[HSE06] rutile (TiO2), Ge at the Ti position (Ge_Ti) (remark: this charge state isn't settled): nearest-neighbour Ge–O distance, charge state +2 = 1.77 angstrom, off-center displacement of Ge (charge state +2) = 0.27 angstrom